Computed values

crystal  symmetry  case  theory  remark  result
NbGa3 intermetallic  I4/mmm, tetragonal  -  PBEsol  -  D(E) averaged from about 0.2 eV below to about 0.2 eV above E_F 0.158 states/eV per atom
Cd3MnAs2I2  P3m1, trigonal  uniaxially strained by +2% along [1-100], zero transverse strain  PBEsol  doubtful  D(E) averaged from about 0.2 eV below to about 0.2 eV above E_F 0.104 states/eV per atom; DOS spin polarization near E_F -40.82 %
ordered Sn0.25Si0.25Ge0.5  R-3m, rhombohedral  ε_biax = +2.25% in the (0001) plane  TPSS  -  D(E) averaged from about 0.2 eV below to about 0.2 eV above E_F 0.143 states/eV per atom
SiC  C2/c, monoclinic  -  optB86b-vdW  doubtful: the cells may differ in a second way, such as a distortion that only some of them made, so their differences needn't come from the stated change  D(E) averaged from about 0.2 eV below to about 0.2 eV above E_F 0.098 states/eV per atom